Computed values

crystal & space group & case & theory & remark & result & observed \\
\hline
Mg14YSn & P-6m2 & neutral Y on the Mg site (Y_Mg) (next to 10 Mg and 2 Y), 32-atom simulation cell & rMS-RPBEl & - & mean density of states in a window of roughly ±0.4 eV centred on E_F 0.544 states/eV per atom & - \\
Ti3Pt2NiSi3 & Imm2 & - & DFT-PBEsol & doubtful & electron effective mass 1.49 m_e & - \\
PtAu4 & I4/m & (101) surface, 10.3 Å film & BEEF-vdW & - & mean density of states in a window of roughly ±0.2 eV centred on E_F 0.322 states/eV per atom & - \\
NaTlO & Pmmn & Mn incorporated on the Tl sublattice (Mn_Tl), substituted fraction x = 1/8 & DFT-HSE06 & doubtful: the moment doesn't fit the electron count, so bands are partly filled on this k-mesh & theoretical max. energy gap near E_F 0.296 eV; theoretical energy of the lowest unoccupied state relative to the highest occupied state 0.000 eV; net spin magnetic moment per cell 4.75 Bohr magnetons; largest local spin magnetic moment μ_spin 4.390 Bohr magnetons & - \\
HoSI & Pmmn & sheet, layer number N = 1 & r2SCAN+D3(BJ) & - & VBM depth below vacuum 6.65 eV & - \\
Pd2NiSb6 & P-31m & - & DFT-PBEsol & - & mean density of states in a window of roughly ±0.2 eV centred on E_F 0.397 states/eV per atom; Hill shear modulus 39.82 GPa; Young's modulus E in the Hill approximation 104.6 GPa; C11 143.2 GPa; C12 68.22 GPa; C13 77.73 GPa & - \\
Ta4NbW11 & P-4m2 & - & PET-MAD-S 1.6 (machine-learned potential) & - & Hill shear modulus 99.28 GPa; Young's modulus E in the Hill approximation 256.3 GPa; C11 338.8 GPa; C12 131.8 GPa; C13 142.5 GPa; C33 325.9 GPa & - \\
alpha-silver gallium oxide & - & Ge incorporated on the O sublattice (Ge_O), substituted fraction x = 1/14 & DFT-HSE06 & - & theoretical max. energy gap near E_F 1.193 eV; theoretical energy of the lowest unoccupied state relative to the highest occupied state 0.151 eV & undoped AgGaO2 (α, delafossite, R-3m): band gap = 2.38 eV \\
Po2Bi2Se & R-3m & neutral missing Bi atom (V_Bi), 35-atom simulation cell & r2SCAN+D3(BJ) & doubtful: the moment doesn't fit the electron count, so bands are partly filled on this k-mesh & net spin magnetic moment per cell 1.264 Bohr magnetons; largest local spin magnetic moment μ_spin 0.263 Bohr magnetons & - \\
MnCo7 & Fm-3m & - & DFT-PBEsol & - & mean density of states in a window of roughly ±0.4 eV centred on E_F 1.446 states/eV per atom; spin polarization near E_F -13.91 %; largest local spin magnetic moment μ_spin 1.918 Bohr magnetons & - \\
ScAgTiSe4 & Imma & - & DFT-PBEsol & - & V/N 23.0 Å³ per atom & - \\
BaNiO3 (barium nickelate) & P63mc & Rh incorporated on the Ni sublattice (Rh_Ni), substituted fraction x = 1/6 & DFT-PBEsol & - & lattice constant a 5.597 angstrom; unit cell dimension c 4.842 angstrom; doped-site bond distance d_avg, averaged over the 6 nearest neighbours 1.984 angstrom; relative variation of the volume per atom 1.407 % & - \\
Mg9Si5 & P63/m & Ru incorporated on the Si sublattice (Ru_Si) (site 1 of 3), substituted fraction x = 1/10 & PBEsol+SOC & doubtful: it includes the strain energy of another functional's geometry & substitution energy E_sub 1.94 eV & - \\
Mg3Rh3Bi & R-3m & - & revTPSS & - & mean density of states in a window of roughly ±0.4 eV centred on E_F 0.432 states/eV per atom & - \\
MgPbS2 & R-3m & (11-20) surface, 7.8 Å film & DFT-HSE06 & - & surface energy γ 0.34 J/m2 & - \\
In4GaP4As & Imm2 & - & AM05 & - & theoretical direct gap E_g,dir 0.611 eV & - \\
Sc3SiSe (001) surface & P21/m & t_film = 15.1 Å & DFT (LDA) & - & workfunction 3.41 eV & - \\
CaAg3In (100) surface & I4mm & t_film = 4.1 Å & rev-vdW-DF2 & - & workfunction 3.62 eV & - \\
Al3GaTeSeS2 & Pm & - & TASK & - & direction-averaged hole mass m_h (harmonic mean) 1.067 m_e & - \\
NiAuSn6 (100) surface & C2/m & t_film = 9.4 Å & DFT-HSE06 & doubtful: it includes the strain energy of another functional's geometry & surface energy γ 0.54 J/m2 & - \\
SrCuCl4 & I4/mcm & - & DFT (LDA) & - & net spin moment 0.11 μB per atom & - \\
chalcopyrite copper indium diselenide & - & Ag incorporated on the Cu sublattice (Ag_Cu), substituted fraction x = 1/10 & DFT (LDA) & doubtful: it includes the strain energy of another functional's geometry & substitution energy E_sub 0.30 eV & - \\
Mg2CdZn2Se5 & Imm2 & (100) surface, 6.2 Å film & HISS & doubtful: it includes the strain energy of another functional's geometry & surface energy γ 0.47 J/m2 & - \\
MgFe4Rh5 & P4/mmm & - & DFT-PBEsol & - & polycrystalline shear wave velocity 3.063 km/s; θ_D^el 429.1 K & - \\
Ti4AlC2S (11-20) surface & P-6m2 & t_film = 6.2 Å & DFT (LDA) & - & theoretical E_gap 0.00 eV & - \\
YFe2O4 & C2/m & - & r2SCAN+rVV10 & - & largest local spin magnetic moment μ_spin 3.670 Bohr magnetons & - \\
TiTaMo2 & P4/mmm & - & BEEF-vdW & - & mean density of states in a window of roughly ±0.4 eV centred on E_F 1.221 states/eV per atom & - \\
ScInGaN3 & Cm & neutral Sc on the Ga site (Sc_Ga) (site 1 of 2), supercell size: 36 atoms, reference: pure elements & DFT-PBEsol & - & energy of formation -2.59 eV & - \\
In2Al2As3Sb & Amm2 & Zn incorporated on the Al sublattice (Zn_Al), 25% Zn doping & DFT-HSE06 & - & theoretical max. energy gap near E_F 0.360 eV; theoretical energy of the lowest unoccupied state relative to the highest occupied state 0.000 eV & - \\
Co3PtPd & R3m & - & SevenNet-0 (machine-learned potential) & - & lowest ω_opt(Γ) (< 0 if imaginary) 47.81 1/cm & - \\
Y4Sb3 & I-43d & Si substituting for Sb, 1 in 12 & DFT-PBEsol & - & mean density of states in a window of roughly ±0.4 eV centred on E_F 0.853 states/eV per atom & - \\
MgAl2GeO6 (001) surface & C2/c & t_film = 10.0 Å & HISS & - & VBM depth below vacuum 8.89 eV & - \\